First-principles data

r2SCAN shifted to the HSE06 gap predicts that ScGe2TaO8 (space group I-4m2) has an absorption threshold for vertical transitions at α = 1 μm⁻¹ of 5.97 eV, a calculated energy difference ΔE (absorption onset minus band gap) of 0.40 eV, an absorption threshold for vertical transitions at α = 10 μm⁻¹ of 6.08 eV, a direct absorption coefficient at 589 nm of 0.00 per μm and a maximum theoretical PV efficiency for a 0.5-micrometer-thick absorber (direct absorption only) of 0.0 %.
r2SCAN+rVV10 shifted to the HSE06 gap gives LiTaCl6 (space group P-31m) an absorption threshold for vertical transitions at α = 1 μm⁻¹ of 3.99 eV, a calculated energy difference ΔE (absorption onset minus band gap) of 0.23 eV, an absorption threshold for vertical transitions at α = 10 μm⁻¹ of 4.25 eV, a direct absorption coefficient at 589 nm of 0.00 per μm and a maximum theoretical PV efficiency for a 0.5-micrometer-thick absorber (direct absorption only) of 0.0 %.